Computed values

PBE0-D3(BJ)/SMD//B3LYP-D4 run on aqueous reaction H3PO4 + Sc(OH)2(OScF2(H2O))(H2O) → ScF2(OP(O)(OH)2)(H2O) + Sc(OH)3(H2O), undissociated molecules at 1 mol/L in pure water, no explicit solvent (remark: checked against only a few measurements) finished: change in Gibbs energy on reaction at 25 °C = -7.7 kJ mol⁻¹
PBE0-D3(BJ)//ωB97X-D3(BJ) run on gas-phase abstraction Ru(Me-amd)2(CO)2 + OH → Ru(CH3NC(CH3)NCH2)(Me-amd)(CO)2 + H2O, Me-amd: N,N'-dimethylacetamidinate (remark: the same calculation in ωB97M-V missed its lab check on transition metals' reaction enthalpies) finished: enthalpy change of the reaction at 298 K = -139.2 kJ mol⁻¹